DFT results

r²SCAN+rVV10 gives a surface O atom (bonded to 3 Hf, and to S of the adsorbate; 1.0 Å below the adsorbate-free surface's top heavy atom) beside intact adsorbed SO2 on hydroxylated monoclinic HfO2(-111), with 2.3 terminal OH and 2.3 bridging OH per nm² (coverage 0.76 per nm²) a length of the shortest oxygen–hafnium bond of 2.12 Å, a longest O–Hf bond length of 2.51 Å and an O–S bond length to the adsorbate of 1.65 Å.